Task: estimate the WC result for the (11-20) surface of Ba2NiZn in R3m (8.7 Å film).
Answer: density of states within about 0.2 eV of the Fermi level 0.566 states/eV per atom

Task: estimate the r²SCAN result for the (110) surface of Hf3Ru2Ni in P4/mmm (4.5 Å film).
Answer: density of states within about 0.2 eV of the Fermi level 0.592 states/eV per atom

Q: What does DFT-LDA give for a tetragonal intermetallic Ta4W(100) slab in I4/m (film thickness 3.6 Å)?
A: The density of states within about 0.2 eV of the Fermi level is 1.253 states/eV per atom.

Task: estimate the HSE result for the (110) surface of CoNiCu in P4mm (5.2 Å film).
Answer: density of states within about 0.2 eV of the Fermi level 0.207 states/eV per atom, spin polarisation near the Fermi level 13.35 % and largest spin moment on one atom 2.180 μB